First-principles data

With HSE06@PBE, we obtain for the (100) face of ordered Hf0.5Zr0.5O2 (space group Pmmn) (5.3 Å film) a calculated Eg of 4.26 eV.
With HSE06, we obtain for a sheet of ScSbSe2Te (space group R3m) (1 layer) a calculated Eg of 0.96 eV.